Computed values

crystal & space group & theory & result \\
\hline
Cs$_2$CO$_3$ & P6$_3$/mmc, no. 194 & r2SCAN & average Bader volume per Cs atom 35.5 Å3; average Bader volume per C atom 3.5 Å3; average Bader volume per O atom 18.1 Å3 \\
Nb2MoRh9 & P4/mmm & r2SCAN & average Bader volume per Nb atom 12.0 Å3; average Bader volume per Mo atom 12.5 Å3; average Bader volume per Rh atom 15.0 Å3 \\
GaLiNa₂P₂ & Cmce & r2SCAN & average Bader volume per Na atom 10.0 Å3; average Bader volume per Li atom 3.4 Å3; average Bader volume per Ga atom 15.1 Å3; average Bader volume per P atom 37.3 Å3 \\
LaNbO$_4$ & Cmc2$_1$, no. 36 & r2SCAN & average Bader volume per La atom 18.4 Å3; average Bader volume per Nb atom 9.0 Å3; average Bader volume per O atom 13.7 Å3 \\
Sc7Rh2Se2 & Imm2 & r2SCAN & average Bader volume per Sc atom 13.4 Å3; average Bader volume per Rh atom 35.2 Å3; average Bader volume per Se atom 29.3 Å3 \\
AlSe$_2$ & C2/m, no. 12 & r²SCAN+rVV10 & average Bader volume per Al atom 6.2 Å3; average Bader volume per Se atom 33.0 Å3 \\
RbBa$_2$PtO$_4$ & I4/mmm, no. 139 & r2SCAN & average Bader volume per Rb atom 21.4 Å3; average Bader volume per Ba atom 23.9 Å3; average Bader volume per Pt atom 19.9 Å3; average Bader volume per O atom 14.3 Å3 \\
Cs$_2$Pb$_2$I$_5$Br & Amm2, no. 38 & r²SCAN+rVV10 & average Bader volume per Cs atom 43.2 Å3; average Bader volume per Pb atom 25.9 Å3; average Bader volume per I atom 54.4 Å3; average Bader volume per Br atom 42.0 Å3 \\
Gd$_7$Ti$_8$O$_{26}$ & P1, no. 1 & r²SCAN+U & average Bader volume per Gd atom 14.6 Å3; average Bader volume per Ti atom 7.7 Å3; average Bader volume per O atom 14.2 Å3 \\
RbPbCoCl5 & C2/c & r²SCAN+U+rVV10 & average Bader volume per Rb atom 29.2 Å3; average Bader volume per Pb atom 24.4 Å3; average Bader volume per Co atom 13.2 Å3; average Bader volume per Cl atom 35.2 Å3 \\
Y2MnAg & P4/mmm & r2SCAN & average Bader volume per Y atom 18.0 Å3; average Bader volume per Mn atom 28.8 Å3; average Bader volume per Ag atom 30.4 Å3 \\
SrCa3Br8 & R-3m & r²SCAN+rVV10 & average Bader volume per Sr atom 19.2 Å3; average Bader volume per Ca atom 13.9 Å3; average Bader volume per Br atom 41.5 Å3 \\